Computed values

crystal & symmetry & system & theory & remark & result \\
\hline
amorphous indium gallium zinc oxide with an atomic ratio of In:Ga:Zn = 1:3:2 & - & O vacancy holding one H (charge 0; as H on metal; the missing O was bonded to 3 Ga; nearest metals Ga at 1.9 Å, Ga at 1.9 Å, Ga at 2.5 Å, Ga at 3.3 Å and Ga at 3.3 Å) & LAK on r2SCAN geometries & not checked against measurements; a learned potential made the glass; this form is never the stable one in HSE06 & root-mean-square width of the entire electron spin resonance spectrum arising from indium, gallium and hydrogen hyperfine interactions 70.6 mT; second-moment width √M2 of the full In, Ga and H ESR hyperfine envelope omitting the nucleus with the largest share of M2 6.0 mT; participation ratio (PR) of the spin density as a fraction of a roughly 170-atom cell 0.041 \\
surface decomposition of SiHCH3* to SiCH3* + H* on the Si termination of tetragonal-phase WSi2(112) & - & - & r2SCAN+rVV10//rev-vdW-DF2 & the same calculation in rev-vdW-DF2 missed its lab check; the barrier may be too low, as DFT didn't follow the whole path & energy barrier for the surface reaction from the adsorbed initial state 0.58 eV \\
P21/c-phase ZrO2 doped with silicon (3.12% of cations) and containing uncompensated oxygen vacancies (1.56% of oxygen sites) & - & σ = 0, single SQS configuration, Zr31SiO63 & r2SCAN+rVV10 & not checked against measurements & E − E_Pca2_1 -14.3 meV per formula unit \\
an isolated pair of neutral Sc and Xe atoms & - & lowest electronic state found, classical scattering by the repulsive part of the potential, by centre-of-mass energy & scalar-relativistic Hartree-Fock & not checked against measurements & cross section for momentum transfer at an energy of 100 eV 5.31 Å²; cross section for momentum transfer at an energy of 300 eV 3.07 Å²; cross section for momentum transfer at an energy of 1000 eV 1.51 Å²; cross section for momentum transfer at an energy of 3000 eV 0.752 Å² \\
ZrO2 & Pca21 & Sn on Zr's site, with the pure elements as reservoirs & DFT-HSE06 & a hybrid suits this metal reservoir poorly; not checked against measurements & formation energy with the Fermi level at midgap 6.24 eV; q minimizing the formation energy E_f(q) at EF = Eg/2 above the VBM 0.00 e; defect formation energy at the valence band maximum (q = 0) 6.24 eV; defect formation energy at the valence band maximum (q = -2) 14.90 eV \\
amorphous Al2O3 surface bearing 7.2 OH groups per nm² & - & reaction O-H* + MoO2Br2 → O-MoO2Br* + HBr at a full inhibitor layer of acetic acid (bound by AcOH + OH* → C2H3O2* + H2O; 5.4 per nm²), supercell area 1.11 nm², p_gas = 10 Pa & transition-state theory on rev-vdW-DF2//r2SCAN+rVV10 & not checked against measurements; one patch of a glass that a learned potential made; the reference layer relaxed to a lower form; the slab has a lower form; with estimated vibrations & log10 of the net turnover frequency in s⁻¹ at 250 °C, neglecting competing reactions -10.7; log10 of the net turnover frequency in s⁻¹ at 400 °C, neglecting competing reactions -8.4; log10 of the net turnover frequency in s⁻¹ at 550 °C, neglecting competing reactions -7.0 \\
alpha-quartz SiO2 & P3221 & interstitial Pt, net spin 1 μB at charge -1 and 0 μB at charge -2, in a metastable form at charge -1 & DFT-HSE06 & one charge is never the lowest (negative U) & trap level Et − Ev (−1/−2) 4.40 eV; trap depth Ec − Et (−1/−2) 3.42 eV \\
dissociation of adsorbed CH3CHCHC into adsorbed CH2CHCHC and H on the Al/Sc-terminated Al3Sc(111) surface & - & - & rev-vdW-DF2 & - & TS C···H distance (bond cleavage) 1.68 Å; magnitude of the imaginary frequency at the transition state in the rigid-slab approximation 789 cm⁻¹; net charge on the adsorbate at the saddle point (Bader partitioning) -2.37 e; change in forward activation energy on including zero-point energy -0.15 eV \\
monoclinic Ga2O3 & - & Te-on-O substitution, most favourable atomic arrangement for each defect charge & DFT-r2SCAN & not checked against measurements & trap level Et − Ev (+2/0) 1.35 eV; rate of change with pressure of ET − EV for the (+2/0) level 17 meV/GPa; pressure coefficient of EC − ε(+2/0) 28 meV/GPa \\
single Sc atom adsorbed on a suspended h-BN monolayer & - & - & DFT-HSE06 & the electrons may not be bound; such values missed their lab check & trap level Et − Ev (0/−1) 5.49 eV; (0/-1) charge transition level relative to the vacuum level -1.08 eV \\
gaseous GaH2(OMe) & - & name: dihydrido(methoxo)gallium & ωB97X-D3(BJ) & - & central atom–ligand distance d(Ga–H) 1.561 Å; Ga–O distance 1.782 Å; H–Ga–H angle 129 degrees; smallest H–Ga–O bond angle 115 degrees; maximum bond angle θ(H-Ga-O) 116 degrees \\
monoclinic (P21/c) HfO2 with La on 12.5% of the cation sites, Ti on 6.25% of the cation sites and compensating vacancies on 3.12% of the O sites & - & stress-free, one quasi-random Hf26La4Ti2O62 cell & r2SCAN+rVV10 & - & mean atomic charge of La from Bader analysis 2.14 e; mean atomic charge of Hf from Bader analysis 2.71 e; mean atomic charge of Ti from Bader analysis 2.33 e; mean atomic charge of O from Bader analysis -1.35 e \\